1. α-Ga2O3, Mg_Ga, net charge +1 e: r²SCAN Mg self-force constant along the softest principal axis 9.9 eV/Å², middle eigenvalue of the on-site force-constant matrix of Mg 13.2 eV/Å², largest eigenvalue of the on-site force-constant matrix of Mg 23.2 eV/Å²